DFT results

## interstitial H near the interface of nitrided SiO2 on 4H-SiC(11-20), depth of 5.5 Å in amorphous SiO2 from interface 1, 1 O neighbor(s) in charge state +1, 1 Si neighbor(s) in charge state -1
TASK results
remark: one site in one model; its depth differs with its charge; the same calculation in HSE06 missed its lab check
transition level above valence band of 4H-SiC (+1/-1): 1.46 eV

## initially unpassivated molybdenum (110) surface with fluorine adsorbed to an areal density of 14.3 atoms/nm², removal of one surface atom as MoF6(g), surface unit cell of 0.84 nm²
RPBE//r2SCAN+rVV10 results
remark: not checked against measurements; an upper bound
removal energy (at the easiest site found, with any ligands taken from the surface): 4.47 eV

## c-[CH(O)CHCHCHCHCH]* + O* → c-[CCHCH(O)CHCHCH]* + OH* on Ir(211)
rev-vdW-DF2 results
remark: not checked against measurements
reaction energy (each species adsorbed separately): 0.52 eV

## regular indium-oxygen bond near the interface of amorphous Al2O3 on amorphous InGaZnO4, 2.0 Å into the amorphous InGaZnO4 from interface 1, total charge 0, reaction: In-O + H2 → In-H + H-O
r2SCAN + transition-state theory with a kT/h prefactor results
remark: one path at one site in one model; the bonds that change differ from those named; not checked against measurements
log10 of the zero-point-corrected forward rate per second (at 125 °C): 3.9
log10 of the zero-point-corrected forward rate per second (at 400 °C): 7.8
log10 of the zero-point-corrected reverse rate per second (at 125 °C): -2.2
log10 of the zero-point-corrected reverse rate per second (at 400 °C): 4.2

## amorphous InGaZnO_x (In/Ga/Zn molar ratio 1/3/6), O atom (bonded to 2 Ga and 2 Zn; 3.30 Å from the defect) at an O vacancy (charge 0; the missing O was bonded to 1 Ga and 2 Zn; nearest metals Zn at 1.6 Å, Ga at 1.6 Å, Zn at 2.2 Å, Zn at 2.6 Å and Ga at 3.3 Å)
HSE06 on r2SCAN geometries results
remark: such values missed their lab check; a learned potential made the glass; the sign means little, as η is near 1
quadrupole coupling C_Q of ¹⁷O: -3.05 MHz

## bare tetragonal W2N(001), of the β-Mo2N type
r2SCAN ΔSCF on r2SCAN+rVV10 geometries results
remark: its lab check passed, but had no case like this; the surface is metastable, as it has a lower form; its calibration, in a metal, may not carry over
core-level W 4f7/2 binding energy (interior line, in the bulk, from the Fermi level, calibrated to one measured line): 31.97 eV

## bare ruthenium(0001), pentakis(dimethylamido)tantalum adsorbed on a full inhibitor layer of aniline (bound by aniline → C6H6N* + ½ H2; 1.9 per nm²), less one molecule per cell,, 10 Pa gas pressure, 1.57 nm² cell
transition-state theory on optB88-vdW//r2SCAN+rVV10 results
remark: not checked against measurements; with estimated vibrations
log10 of the equilibrium fractional coverage by the intact molecule, ignoring reactions (250 °C): -3.5

## gas-phase abstraction Rh(acac)(cod) + OH → Rh(cyclo[CH2CH2CHCHCH2CHCHCH])(acac) + H2O, acac: acetylacetonate, cod: 1,5-cyclooctadiene
transition-state theory with Eckart tunneling on PW6B95-D3(BJ)//ωB97X-D3(BJ) results
remark: not checked against measurements; overstated, as the saddle lies below the reactants
log10 of the rate constant in cm³ molecule⁻¹ s⁻¹ (100 °C, high-pressure limit): -10.1
log10 of the rate constant in cm³ molecule⁻¹ s⁻¹ (200 °C, high-pressure limit): -10.7
log10 of the rate constant in cm³ molecule⁻¹ s⁻¹ (300 °C, high-pressure limit): -11.1
log10 of the rate constant in cm³ molecule⁻¹ s⁻¹ (400 °C, high-pressure limit): -11.3

## nitrogen incorporated in place of oxygen in an amorphous In-Zn-O network (In-to-Zn ratio of 1 to 1), fourfold O site in the pristine host, with Zn at 1.97 Å and In at 2.17, 2.17 and 2.22 Å
DD-PBE0 results
remark: a learned potential made the glass; not checked against measurements, and a related check on crystals missed; one site in one model
reaction energy of filling the O vacancy (negative if favourable) (from ½N2, charge 0 when empty and -1 when filled, Fermi level at the conduction band minimum): 0.60 eV
reaction energy of filling the O vacancy (negative if favourable) (from ½N2, charge +2 when empty and -1 when filled, Fermi level at the conduction band minimum): 0.65 eV

## diamond cubic Si, thallium substitutional, total spin moment of 1 μB in the 0 charge state and 0 μB in the -1 charge state
DD-r2SCAN + one-dimensional multiphonon theory with HSE06 coupling results
remark: from an extrapolated curve; other routes probably dominate; near or past the s-wave limit, so it only shows fast capture; such values missed their lab check badly, and real capture can be far faster
direct multiphonon capture cross-section at 300 K (hole capture at charge -1): 7.8e-15 cm²

## dissociative electron capture by gaseous GeFBr3 to give GeFBr2 + Br⁻
PBE0-D3(BJ)//ωB97X-D3(BJ) results
remark: not checked against measurements
thermochemical threshold energy at 0 K: -0.13 eV

## Si0.5Ge0.5(100)-(2×1), with one H on each dimer atom, etch step (*Si)2(*SiH)GeH + H2O(g) → (*Si)2GeH(OH) + *SiH2 (H2O breaking the Ge-Si dimer bond), at a site where one Ge atom starts bonded to H at 1.54, Si at 2.40, Si at 2.41, Si at 2.44 Å, 1.22 nm² cell
r2SCAN+rVV10 results
remark: one random arrangement of the alloy
zero-point correction to the activation barrier (from the adsorbed state): -0.01 eV
zero-point correction to the transition-state energy (relative to the separated reactants): 0.04 eV
zero-point correction to the adsorption energy before reaction: 0.05 eV
zero-point correction to the reaction energy (from the separated reactants to the product): -0.01 eV

## gas-phase DEA with rearrangement of the fragment anion (e⁻ + Ir(OAc)2 → Ir(OAc)⁻ + OAc)
B2GP-PLYP-D3(BJ)//ωB97X-D3(BJ) results
remark: not checked against measurements; a ground state's spin is unsure; spin-contaminated
thermochemical threshold energy at 0 K: 3.25 eV

## BHCl2(a) → BCl2(a) + H(a) on the Co(0001) facet
optB88-vdW//rev-vdW-DF2 results
remark: the same calculation in rev-vdW-DF2 missed its lab check
activation barrier from the adsorbed reactant: 0.29 eV
energy of the transition state relative to the gas-phase reactant: -1.26 eV

## gas-phase dissociation Pt(CO)2(CNMe)⁺ → Pt(CO)(CNMe)⁺ + CO, CNMe: methyl isocyanide
ωB97M-V//ωB97X-D3(BJ) results
remark: not checked against measurements; far from the other functionals
dissociation energy at 0 K: 1.11 eV

## SiI3CH3 on Si-terminated NbSi2(10-12)
detailed balance with unit sticking on r2SCAN+rVV10//rev-vdW-DF2 results
remark: the same calculation in rev-vdW-DF2 missed its lab check on binding energies; an adsorbed state has a lower form, perhaps behind a barrier
log10 of the desorption rate constant in s⁻¹ (200 °C): 9.8
log10 of the desorption rate constant in s⁻¹ (300 °C): 11.0
log10 of the desorption rate constant in s⁻¹ (400 °C): 11.9

## missing O atom at the (010) 180° domain wall of ferroelectric orthorhombic ZrO2 (space group Pca2₁), DW type: locally Pbca with tetragonal pattern inverted and no polar-layer offset, charge: 0, defect position in nonpolar parent cell: (0.25, 0.75, 0.25), site: 3-fold O, DW area per defect: 54 Å², DW motion: O through the cation plane
r2SCAN on r2SCAN+rVV10 geometries results
remark: not checked against measurements
barrier for the wall to step through the defect (easier direction): 0.598 eV
barrier for the wall to step through the defect (harder direction): 0.656 eV
highest overall climb for the wall to pass the defect (easier direction): 0.731 eV
highest overall climb for the wall to pass the defect (harder direction): 0.746 eV
barrier for the same area of wall without the defect: 0.688 eV

## SiIN(CH3)2* → N(CH3)2* + SiI* on Si-terminated tetragonal WSi2(112)
rev-vdW-DF2 results
remark: not checked against measurements
reaction energy (each species adsorbed separately): -0.04 eV

## (001) CuCl2 surface, reaction Cu* + 2 Cl* + CH3CN(g) → Cu vacancy + CuCl2(CH3CN)(g) at a top Cu atom (originally bonded to 4 Cl), surface unit cell of 1.67 nm²
RPBE//r2SCAN+rVV10 results
remark: not checked against measurements; a lower magnetic state may exist; its electronic state is in doubt
overall reaction energy per atom removed: 0.74 eV

## SiH2Cl2 on an otherwise clean W(110) surface, coverage 0.88 × 10¹⁴ cm⁻², molecular state
vdW-DF2 results
remark: at best metastable, as a reacted form is lower in r2SCAN+rVV10
shortest bond from adsorbate Si to surface W: 2.57 Å

## alpha-Al2O3, sulfur substituting for oxygen, in the q = 0 charge state
r²SCAN results
Bader charge of Al (mean over 2 atoms 2.1 Å from the defect's centre): 2.48 e
Bader charge of Al (mean over 2 atoms 2.2 Å from the defect's centre): 2.49 e
Bader charge of O (mean over 6 atoms 2.7 Å from the defect's centre): -1.67 e
Bader charge of O (mean over 3 atoms 2.8 Å from the defect's centre): -1.68 e
Bader charge of O (mean over 2 atoms 2.9 Å from the defect's centre): -1.67 e
Bader charge of O (mean over 2 atoms 3.8 Å from the defect's centre): -1.68 e

## tetragonal TiPbO3 in P4mm, #99, iron substituting for titanium
DD-RSH-CAM results
remark: this charge state isn't settled
distance from the Fe atom to its nearest neighbour, O (charge +4): 1.89 Å
displacement of the Fe atom from the lattice site (charge +4): 0.25 Å
distance from the Fe atom to its nearest neighbour, O (charge -1): 1.84 Å
displacement of the Fe atom from the lattice site (charge -1): 0.09 Å
distance from the Fe atom to its nearest neighbour, O (charge -4): 1.93 Å
displacement of the Fe atom from the lattice site (charge -4): 0.23 Å

## α-cristobalite SiO2(101) with 4.9 single Si-OH groups per nm², reaction O-SiH2(NEt2)* → O-SiH3* + EtN=CHMe (β-hydride elimination; following O-H* + SiH2(NEt2)2 → O-SiH2(NEt2)* + HNEt2; the grafted Si is bonded to one O of the surface), surface cell area 1.63 nm²
r2SCAN+rVV10 results
remark: not checked against measurements; a lower path may exist
activation barrier: 2.75 eV
reverse barrier (from the adsorbed products): 1.36 eV

## surface reaction Zn(C2H5)Cl_ads → ZnCl_ads + C2H5_ads over Rh(111)
RPBE//rev-vdW-DF2 results
remark: only an estimate, as no saddle converged; a reactant or product has no intact minimum
energy of the transition state relative to the gas-phase reactant: -0.09 eV

## cleavage of the Si–O bond in the Hf silicate model cluster Si(OH)3-OHf(OH)3 by aqueous HF in the presence of H3O⁺, explicit solvation by 3 extra waters, 1 molar etchant in preassociated form, associative channel
ωB97M-V/SMD//B3LYP-D4 results
remark: this method missed its lab check; a structure keeps a stray imaginary mode; includes the metal's uptake of water; the metal may hold too few waters; forms with a further bridge, which can be much lower, were left out
Gibbs energy of the first transition state relative to the separated reactants (Si-F forms and H transfer, 25 °C): -55.6 kJ/mol

## I abstraction from SiIOC(CH3)(CHC(CH3)(O))* by the Ru/Si-terminated CsCl-type RuSi(110) surface to give SiOC(CH3)(CHC(CH3)(O))* and I*
optB88-vdW//rev-vdW-DF2 results
remark: the same calculation in rev-vdW-DF2 missed its lab check
activation barrier from the adsorbed reactant: 0.22 eV

## the Al adatom on Al/Y-terminated D019 Al3Y(10-10), ideal cut, lowest-energy termination
r²SCAN results
remark: not checked against measurements
Vineyard attempt frequency (across [001]): 21 THz
magnitude of the saddle's imaginary frequency (across [001]): 2.5 THz

## unsupported w-GaN(0001) film (P6_3mc, 3 cation layers), bare, faces named by its polarization as cut
r2SCAN+rVV10 results
remark: not checked against measurements; the film left that phase as it relaxed, and what it became depends on the search
spacing between cation layers 1 and 2 (counted from the polarization's positive face): 2.455 Å
spacing between cation layers 2 and 3 (counted from the polarization's positive face): 2.455 Å

## rutile cell of 12 TiO2 formula units with 1 Ti replaced with Ca and 1 O atom removed, most favorable arrangement found, cell and ions relaxed, space group Pm, axes referred to ideal rutile, a ≤ b
LDA results
remark: not checked against measurements; the rutile cell is partly reconstructed; the rutile cell can't hold a distortion that may lower it; functionals disagree on whether it's polar; the cell is polar, so this may be a frozen ferroelectric's response; undoped rutile TiO2 comes out much too soft; includes local shifts around the defects
ionic polarization from formal charges: 16.6 μC/cm²

## MoSi2 in I4/mmm, #139, sodium substituting for molybdenum, element-rich limits at μi = μi(pure element) or where a vacancy formation energy reaches zero, other compounds neglected
r²SCAN results
remark: not checked against measurements; may not be converged with the cell's size
solution energy (Mo-rich, Na from bulk Na): 4.95 eV
solution energy (Si-rich, Na from bulk Na): 3.54 eV

## Al2Cu in I4/mcm, #140, aluminum-on-copper antisite
PBEsol + dilute-defect thermodynamics results
remark: not checked against measurements
effective formation energy at low temperature (stoichiometric crystal): 0.67 eV

## bare monoclinic HfO2(-111), S atom (bonded to H and C, and to Hf of the surface; donating an H bond to O) of intact adsorbed EtSH, coverage 0.76 per nm²
r2SCAN ΔSCF on r2SCAN+rVV10 geometries results
remark: not checked against measurements; at best metastable, as a reacted form is lower
core-level S 2p3/2 binding-energy shift (relative to S bonded to H and C in gaseous EtSH): -0.78 eV
initial-state part of the S 2p3/2 shift (relative to S bonded to H and C in gaseous EtSH): 0.92 eV
final-state (screening) part of the S 2p3/2 shift (relative to S bonded to H and C in gaseous EtSH): -1.70 eV